{"compound": "amorphous InGaZnO4 (cooled at 3 K/ps)", "system": "Zn atom (bonded to 4 O; 3.23 Å from the defect) at an O vacancy holding one H (charge -1; as H on metal; the missing O was bonded to 1 Ga and 3 Zn; nearest metals Zn at 2.0 Å, Ga at 2.0 Å, In at 2.1 Å, Zn at 2.8 Å and Ga at 2.9 Å)", "method": "r²SCAN", "remark": "such values missed their lab check; a learned potential made the glass; metals trap two of the electrons, and in HSE06 such forms are almost never as stable as charge +1", "QCC C_Q for Zn-67 [MHz]": 14.7, "electric field gradient asymmetry parameter": 0.18}